{"formula": "DyVB4", "sg": "Pbam", "xc": "DFT-r2SCAN", "ε2^inter(0.5 eV)": 38, "ε2^inter(0.75 eV)": 29, "ε2^inter(1 eV)": 28, "ε2^inter(1.25 eV)": 24, "ε2^inter(1.5 eV)": 20, "ε2^inter(2 eV)": 17}
{"formula": "Cs1 I5 Rb4", "sg": "No. 166", "xc": "r²SCAN+rVV10", "splitting of the top two valence bands [eV]": 0.00}